DFT results

Formula & Symmetry & System & Theory & Result \\
\hline
niobium molybdenum nitride (Nb$_2$MoN$_3$) & #187 & - & DFT-LDA & density of states N(E) averaged over approximately E$_F$ ± 0.2 eV 0.363 states/eV per atom \\
Ni2C & I4/mcm & on the lattice of Ni2B & GGA-PBEsol & density of states N(E) averaged over approximately E$_F$ ± 0.2 eV 0.534 states/eV per atom; ħω_p (directional average) 3.456 eV; in-plane Drude plasma frequency 3.701 eV; c-axis Drude plasma frequency 2.905 eV; directionally averaged resistivity–mean free path product 13.68 10⁻¹⁶ Ω m²; bulk resistivity × MFP, basal plane 11.79 10⁻¹⁶ Ω m² \\
intermetallic LaZn & #221 & -1% biaxial strain parallel to (110) & revPBE & density of states N(E) averaged over approximately E$_F$ ± 0.2 eV 1.032 states/eV per atom; mean carrier speed at the Fermi energy 4.069 10⁵ m/s; E$_{strain}$ 1.096 meV per atom; average in-plane stress (σ$_{xx}$ + σ$_{yy}$)/2 (tensile > 0) -0.791 GPa \\
CsCl-type AgLa & #221 & - & LDA (VWN) & density of states N(E) averaged over approximately E$_F$ ± 0.2 eV 1.090 states/eV per atom; mean carrier speed at the Fermi energy 4.466 10⁵ m/s \\
nickeline (nickel monoarsenide) & - & - & WC+SOC & density of states N(E) averaged over approximately E$_F$ ± 0.2 eV 0.564 states/eV per atom \\
ScPt & Pm-3m & on the lattice of ScCu & r²SCAN & density of states N(E) averaged over approximately E$_F$ ± 0.2 eV 0.549 states/eV per atom; ħω_p (directional average) 7.645 eV; directionally averaged resistivity–mean free path product 7.267 10⁻¹⁶ Ω m² \\
CsCl-type cobalt monoaluminide & - & - & r²SCAN & density of states N(E) averaged over approximately E$_F$ ± 0.2 eV 0.344 states/eV per atom; ħω_p (directional average) 3.799 eV; directionally averaged resistivity–mean free path product 19.68 10⁻¹⁶ Ω m² \\
intermetallic PtZn & #123 & at the lattice parameters of NiZn & LDA (VWN) & density of states N(E) averaged over approximately E$_F$ ± 0.2 eV 0.175 states/eV per atom; mean carrier speed at the Fermi energy 13.07 10⁵ m/s \\
AlB2-type zirconium boride & - & - & GGA-PBEsol & density of states N(E) averaged over approximately E$_F$ ± 0.2 eV 0.104 states/eV per atom; ħω_p (directional average) 4.448 eV; in-plane Drude plasma frequency 4.524 eV; c-axis Drude plasma frequency 4.293 eV; directionally averaged resistivity–mean free path product 22.83 10⁻¹⁶ Ω m²; bulk resistivity × MFP, basal plane 22.03 10⁻¹⁶ Ω m² \\
NiAs-type CuSn & #194 & +2.4% biaxial strain parallel to (0001) & PBE+D3(BJ)+SOC & density of states N(E) averaged over approximately E$_F$ ± 0.2 eV 0.323 states/eV per atom; mean carrier speed at the Fermi energy 11.06 10⁵ m/s; E$_{strain}$ 12.03 meV per atom; average in-plane stress (σ$_{xx}$ + σ$_{yy}$)/2 (tensile > 0) 4.248 GPa \\
RuCoSi2 & P4/mmm & on the lattice of RuCoAl2 & GGA-PBEsol & density of states N(E) averaged over approximately E$_F$ ± 0.2 eV 0.618 states/eV per atom; mean carrier speed at the Fermi energy 3.093 10⁵ m/s; arithmetic mean of the Voigt and Reuss shear moduli 57.83 GPa; E$_{Hill}$ 156.4 GPa; c$_{11}$ 303.2 GPa; c$_{12}$ 120.2 GPa \\
titanium monosulphide & #187 & - & optB88-vdW & density of states N(E) averaged over approximately E$_F$ ± 0.2 eV 0.228 states/eV per atom; mean carrier speed at the Fermi energy 2.104 10⁵ m/s \\